Simulation summary

crystal & symmetry & functional & remark & mixing enthalpy with respect to Cmmm PbSn$_{3}$Se$_{4}$ and Cmmm PbSn$_{3}$S$_{4}$ [meV per atom] \\
\hline
PbSn$_{3}$Se$_{2}$S$_{2}$ & Cmmm & LAK & doubtful: the cell and its end members may not have kept one structure & 16.65 \\